compound & system & functional & remark & result \\
\hline
OH-saturated 4H-SiC(0001), each outermost Si carrying one OH & ordered monolayer of the silanetriol C6H7F9O3Si (O-H* + R-Si(OH)3 → O-Si(OH)2R* + H2O, R = 1H,1H,2H,2H-perfluorohexyl), molecules packed at 3.05 per nm², 1 to a cell & r2SCAN+rVV10 on rev-vdW-DF2 geometries & not checked against measurements; on the hexagonally stacked one of this polytype's two terraces; the silanes aren't cross-linked & reaction energy per molecule (from the uncoated surface and the gas, negative if favourable) -1.11 eV \\
(0001) face of bare cobalt & ordered monolayer of the alcohol C10H5F17O (R-OH → RO* + ½ H2, R = 1H,1H,2H,2H-perfluorodecyl), molecules packed at 3.17 per nm², 1 to a cell & r2SCAN+rVV10 on rev-vdW-DF2 geometries & not checked against measurements & reaction energy per molecule (from the uncoated surface and the gas, negative if favourable) -1.73 eV; work function of the uncoated surface 5.11 eV \\
bare NiAl(110) & ordered monolayer of the carboxylic acid C13H23F3O2 (R-COOH → RCOO* + ½ H2, R = 12,12,12-trifluorododecyl), 3.46 molecules per nm², 2 per cell & BEEF-vdW on rev-vdW-DF2 geometries & not checked against measurements & reaction energy per molecule (from the uncoated surface and the gas, negative if favourable) -2.24 eV; work function of the uncoated surface 4.89 eV \\
(111) face of bare rhodium & ordered monolayer of the carboxylic acid C12H25NO2 (R-COOH → RCOO* + ½ H2, R = 11-aminoundecyl), molecules packed at 4.6 per nm², 2 to a cell & BEEF-vdW on rev-vdW-DF2 geometries & not checked against measurements & reaction energy per molecule (from the uncoated surface and the gas, negative if favourable) -1.25 eV; work function of the uncoated surface 5.36 eV \\